Computed values

formula & space group & method & remark & bulk modulus [GPa] & experiment \\
\hline
Mg2YAg & F-43m, no. 216 & SevenNet-0 (machine-learned potential) & - & 48 & - \\
In5NP3As & Cm, no. 8 & PET-OMAD-S+D3(BJ) (machine-learned potential) & - & 75 & - \\
SrAg5In & I-4m2, no. 119 & DFT (PBEsol) & - & 78 & - \\
Pb7Se6Te & C2/m & DFT (PBEsol) & - & 52 & - \\
InAl3P2Sb2 & R3m & PET-MAD-S 1.6 (machine-learned potential) & - & 60 & - \\
Ti2WNi & P4/mmm, no. 123 & DFT (PBEsol) & - & 185 & - \\
ordered Mg0.4Cd0.4Hg0.2S & Cm, no. 8 & DFT (PBEsol) & - & 59 & - \\
Ta3Mo4 & R-3m, no. 166 & DFT (PBEsol) & - & 252 & - \\
CsRbOsO4 & I-4, no. 82 & DFT (PBEsol) & - & 15 & - \\
CaSn2S3 & I4/mmm, no. 139 & PET-OMAD-S (machine-learned potential) & - & 58 & - \\
KGeF2Cl & P2_1/m, no. 11 & r2SCAN meta-GGA & - & 13 & - \\
V & Im-3m & DFT (PBEsol) & - & 196 & bulk modulus 158 GPa \\
CoSeBr & C2/m, no. 12 & r2SCAN+rVV10 & - & 37 & - \\
Au2Sn3 & R-3c, no. 167 & DFT (PBEsol) & - & 74 & - \\
Ti4Ga5Sn & P4/m & MACE-MPA-0 (machine-learned potential) & - & 100 & - \\
BeZn2S3 & Imm2, no. 44 & DFT (PBEsol) & - & 84 & - \\
Ti3W5O16 & P1 & SevenNet-0 (machine-learned potential) & doubtful: it relaxed to a cell whose proportions differ from the given one's by over 8% & 160 & - \\
FePtNi5 & R3m, no. 160 & EAM (force field) & - & 168 & - \\
TaMnRuGa & F-43m, no. 216 & PET-OMat-S (machine-learned potential) & - & 217 & - \\
Sc5Al3 & I4/mmm, no. 139 & DFT (PBEsol) & - & 73 & - \\
Hf3Ru2Pd & P4/mmm, no. 123 & PET-OMAD-S (machine-learned potential) & - & 176 & - \\
Sc3RuAg2 & P4/mmm & DFT (PBEsol) & - & 108 & - \\
Ca2Pd4InSn & P-3m1, no. 164 & SevenNet-l3i5 (machine-learned potential) & - & 67 & - \\
Y5Sc3P8 & R-3m, no. 166 & PET-OMAD-S (machine-learned potential) & - & 87 & - \\